Calculated properties

SrPtAuAl5 (space group Imm2) by MS0 => near-Fermi-level density of states (DOS, window half-width ≈ 0.2 eV) 0.245 states/eV per atom
SnGe3 (space group Cmcm) by PBEsol+D3(BJ) => near-Fermi-level density of states (DOS, window half-width ≈ 0.2 eV) 0.045 states/eV per atom
ZrTa4C5 (space group No. 139) by r²SCAN+SOC => near-Fermi-level density of states (DOS, window half-width ≈ 0.2 eV) 0.291 states/eV per atom
BaPdInGa(11-20) surface (space group No. 160), thickness t = 8.9 Å by r2SCAN meta-GGA (remark: doubtful) => near-Fermi-level density of states (DOS, window half-width ≈ 0.2 eV) 0.540 states/eV per atom
Sr2P(10-11) surface (space group No. 166), thickness t = 11.2 Å by HSE06 hybrid DFT => near-Fermi-level density of states (DOS, window half-width ≈ 0.2 eV) 0.363 states/eV per atom
LiNi2Si(110) surface (space group No. 225), thickness t = 3.9 Å by optB88-vdW => near-Fermi-level density of states (DOS, window half-width ≈ 0.2 eV) 0.362 states/eV per atom
IrGa2O6(100) surface (space group No. 58), thickness t = 9.0 Å by HSE06 hybrid DFT => near-Fermi-level density of states (DOS, window half-width ≈ 0.2 eV) 0.164 states/eV per atom
Rh3Ni7 (space group No. 12) by GGA-PBEsol => near-Fermi-level density of states (DOS, window half-width ≈ 0.2 eV) 1.651 states/eV per atom, spin polarization ratio near the Fermi energy -36.22 %, Hill shear modulus 105.8 GPa, polycrystalline Young's modulus (Hill) 275.6 GPa, max. atomic spin moment m_s 0.691 μ_B, ν_H 0.303
Sc3Pt2Sn3(10-10) surface (space group No. 189), thickness t = 19.3 Å by HISS => near-Fermi-level density of states (DOS, window half-width ≈ 0.2 eV) 0.362 states/eV per atom
hcp elemental silver(10-11) surface (space group No. 194), thickness t = 6.6 Å by GGA-PBEsol => near-Fermi-level density of states (DOS, window half-width ≈ 0.2 eV) 0.304 states/eV per atom
LaPt2Ga (space group No. 194) by vdW-DF-C09 => near-Fermi-level density of states (DOS, window half-width ≈ 0.2 eV) 0.463 states/eV per atom
Y6MnSn2, film with its surfaces parallel to the (10-10) planes, ~14 Å thick, indexed on the ordered crystal's axes, outermost Sn replaced by Pb by HSE06 hybrid DFT => near-Fermi-level density of states (DOS, window half-width ≈ 0.2 eV) 0.433 states/eV per atom, spin polarization ratio near the Fermi energy 39.80 %, max. atomic spin moment m_s 4.038 μ_B
Ti2CoZn (space group P4/mmm) by r²SCAN+rVV10 => near-Fermi-level density of states (DOS, window half-width ≈ 0.2 eV) 0.860 states/eV per atom, average Fermi velocity 2.691 10⁵ m/s
Pt5Zn4Ga (space group P4/mmm), (101) surface, 8.4 Å film by GGA-PBEsol (remark: doubtful: the cells may differ in a second way, such as a distortion that only some of them made, so their differences needn't come from the stated change) => near-Fermi-level density of states (DOS, window half-width ≈ 0.2 eV) 0.287 states/eV per atom
Ta4FeCo(100) surface (space group No. 97), thickness t = 9.0 Å by r2SCAN meta-GGA => near-Fermi-level density of states (DOS, window half-width ≈ 0.2 eV) 1.134 states/eV per atom
YScSb2 (space group Pmmn) by HSE06 hybrid DFT => near-Fermi-level density of states (DOS, window half-width ≈ 0.2 eV) 0.093 states/eV per atom